First-principles data

Calculations on a (0001) surface slab of Al2O3 (thickness ≈ 9 Å, Sc substituted for the outermost Al) with GGA-PBEsol yield a CBM depth below vacuum of 1.0 eV. With r2SCAN+rVV10, we obtain for a 2D sheet of 2H-SnS2 (P-3m1) (1-layer slab) a formation energy per atom of -0.5 eV/atom.